According to r2SCAN, Hf2ON2 [P1] has an electron effective mass mn* (density of states) of 0.65 m0, a 300 K effective density of conduction-band states NC of 1.3e+19 cm^-3, an energy difference between the first and second conduction bands of 0.62 eV, an effective mass (holes) of 2.8 m0, a hole density-of-states effective mass of 5.1 m0 and an effective density of states at the valence band edge at room temperature of 2.9e+20 cm^-3.

At the r2SCAN level, CdSeO₄·H₂O [P2₁/c] shows an electron effective mass mn* (density of states) of 0.44 m0, a 300 K effective density of conduction-band states NC of 7.2e+18 cm^-3, an energy difference between the first and second conduction bands of 2.06 eV, an effective mass (holes) of 3.3 m0, a hole density-of-states effective mass of 3.4 m0 and an effective density of states at the valence band edge at room temperature of 1.5e+20 cm^-3.